Computed values

Task: estimate the r2SCAN meta-GGA result for Cu2Ge2AsP3 [C2].
Answer: shear modulus 25.6 GPa, Young's modulus 70.1 GPa, Poisson ratio 0.37, density 4.76 g/cm³, hydrostatic bulk modulus 87.1 GPa and universal anisotropy index 1.6